DFT results

Calculations on the point defect P_O (next to 1 Mg and 3 Nb) in Nb6Mg3O11 (space group P-3m1) (site fraction 1/22) with HSE06 hybrid DFT yield a theoretical widest band gap in the vicinity of the Fermi level of 0.388 eV and a theoretical E_LUMO − E_HOMO of 0.000 eV.